Co replacing Cr (site 2 of 2) in Au1 C2 Cr4 Ge1 (space group P$\bar{6}$m2) (on 1 of 16 sublattice sites) was studied in r2SCAN (remark: doubtful), where its degree of spin polarisation around E$_F$ equals 29.76 % and its largest atomic spin magnetic moment equals 2.481 μB.
Within HSE06, Ga19 N9 P12 Pb2 (space group P1) (distant pair) is found to have a calculated HOMO-LUMO gap of 0.000 eV.